Al₆C₃N₂ (R3̄m, rhombohedral) was studied in optB86b-vdW (remark: doubtful: it includes the strain energy of another functional's geometry), where its E_f equals -0.62 eV per atom.

Within HSEsol+SOC, HfPd₂In (P4/mmm, tetragonal) is found to have a calculated VBM–CBM gap of 0.00 eV. When HfPd2In (Heusler, Fm-3m) is measured, the band gap is 0 eV (a metal, no gap).

Hf₅P₄ (I4/m, tetragonal) was studied in DFT-PBEsol, where its E_f equals -1.01 eV per atom.

Within PET-OMat-S (machine-learned potential), MoNi₄Cu (I422, tetragonal) is found to have a mean atomic volume of 12.7 Å³/atom.

Within DFT-PBEsol, Hf6Ga2Ge (P4/mmm) is found to have a calculated VBM–CBM gap of 0.00 eV.

In₂B₄AsPSb₄ (Cm, monoclinic) was studied in DFT-PBEsol, where its D(E) averaged from about 0.4 eV below to about 0.4 eV above EF equals 0.285 states/eV per atom.

Within revTPSS, CrPt7 (I4/mmm) (+3% uniaxial strain along [001]) is found to have a D(E) averaged from about 0.2 eV below to about 0.2 eV above EF of 1.397 states/eV per atom, a spin polarization near the Fermi level of 31.66 % and a maximum site-projected spin moment of 2.728 μ_B.

Within rev-vdW-DF2, GeBiSbTe₄ (Cm, monoclinic) is found to have an E_f of -0.13 eV per atom.

Within hybrid DFT (HSE06), SrPdCuAsSb (P4/nmm) (remark: doubtful) is found to have a D(E) averaged from about 0.2 eV below to about 0.2 eV above EF of 0.324 states/eV per atom.

Within MVS, W2S (C2/m) (on the lattice of W2Se) is found to have a calculated VBM–CBM gap of 0.00 eV.

W₅Ge₃ (I4/mcm, tetragonal) was studied in DFT-PBEsol, where its mean atomic volume equals 15.0 Å³/atom.

Within hybrid DFT (HSE06), MgSc2Se2Te2 (C2) is found to have a bulk elastic modulus of 21 GPa.

Ag₂CuSnTe₄ (Ama2, orthorhombic) was studied in DFT (r2SCAN), where its E_f equals -0.15 eV per atom.

Within DFT (r2SCAN), Ga2B3NAs4 (R3m) (on the lattice of Ga2B3NP4) is found to have a D(E) averaged from about 0.2 eV below to about 0.2 eV above EF of 0.090 states/eV per atom.

Within DFT (LDA), a freestanding sheet of OsReO₆ (ε_biax = +3.2% in plane) is found to have a D(E) averaged from about 0.2 eV below to about 0.2 eV above EF of 0.479 states/eV per atom, a spin polarization near the Fermi level of 6.92 % and a maximum site-projected spin moment of 0.448 μ_B.

Within rev-vdW-DF2, tin disulfide (R3̄m, rhombohedral) is found to have an elastic constant C33 of 28.51 GPa, an elastic constant C44 of 8.35 GPa and a Poisson's ratio (Hill) of 0.243.

carbon dioxide (Cmce, orthorhombic) (pressurized to 1 GPa) was studied in hybrid DFT (HSE06), where its calculated VBM–CBM gap equals 8.52 eV.

Within DFT-PBEsol, Ir₃Si (I4/mcm, tetragonal) (-2% biaxial strain parallel to (110)) (remark: doubtful: the average over energy may be far from the value at the Fermi level itself, and can even change the other way) is found to have a D(E) averaged from about 0.2 eV below to about 0.2 eV above EF of 0.572 states/eV per atom.

Within MACE-MPA-0 (machine-learned potential), PbMnWO₆ (P312, trigonal) is found to have a Hill shear modulus of 38.47 GPa, a polycrystalline Young's modulus (Hill) of 101.2 GPa, an elastic constant C11 of 204.3 GPa, an elastic constant C12 of 92.77 GPa, an elastic constant C13 of 55.54 GPa and an elastic constant C33 of 91.28 GPa.

Within r2SCAN+rVV10, Sn₃Bi (I4̄2d, tetragonal) is found to have a D(E) averaged from about 0.2 eV below to about 0.2 eV above EF of 0.460 states/eV per atom.

Within vdW-DF-C09, CaPtGa₆ (P4/mmm, tetragonal) (+1% biaxial strain parallel to (001)) is found to have a D(E) averaged from about 0.2 eV below to about 0.2 eV above EF of 0.273 states/eV per atom.

Within DFT-PBEsol, La4CoBi2 (I4/mmm) is found to have a mean atomic volume of 30.9 Å³/atom.

Y2CS (R-3m) was studied in hybrid DFT (HSE06), where its calculated lowest direct band-gap energy E_dir equals 0.764 eV.

Na₂NiSnO₄ (P2/m, monoclinic) (ferromagnetic alignment) was studied in DFT-PBEsol (remark: doubtful), where its calculated VBM–CBM gap equals 0.79 eV.

Within r2SCAN+D3(BJ), ordered Zr₀.₅Ti₀.₅Se₂ (P2/m, monoclinic) (-3% strain applied along the [010] axis) is found to have a D(E) averaged from about 0.2 eV below to about 0.2 eV above EF of 0.123 states/eV per atom, a ΔE vs. the undeformed cell of 7.686 meV per atom and a stress along the uniaxial loading direction (positive for tension) of -3.450 GPa.

Within DFT (r2SCAN), La₂Pt₈NiPd (P6/mmm, hexagonal) (+1% biaxial strain parallel to (101̄0)) is found to have a mean atomic volume of 18.3 Å³/atom.

Within AM05, ZnWSe4 (P2/c) is found to have a mean atomic volume of 22.5 Å³/atom.

indium selenoiodide (P3m1, trigonal) (with the lattice vectors of InSeBr) was studied in HSE06+D3, where its average electron effective mass equals 0.35 m_0.

Within WC, Mg₂HfZrRh₂Ga₂ (P4̄m2, tetragonal) (P4̄m2 atomic arrangement with 100% mixed pairs) is found to have a calculated VBM–CBM gap of 0.00 eV.

Within DFT-PBEsol, Nb6AgAu3 (Amm2) is found to have a calculated VBM–CBM gap of 0.00 eV.

Co₃Ni₅ (Pmm2, orthorhombic) was studied in hybrid DFT (HSE06), where its mean atomic volume equals 11.6 Å³/atom.

Within DFT (r2SCAN), kyanite (Al₂SiO₅) (P1̄, triclinic) ((001) biaxial strain, ε∥ = +2%, ε⊥ = 0) (remark: doubtful: a label or description may not fit the structure that was computed) is found to have a distance from aluminum to the closest atom in its first coordination shell of 1.818 angstrom and a maximum first-shell Al–neighbour separation r_max of 2.026 angstrom.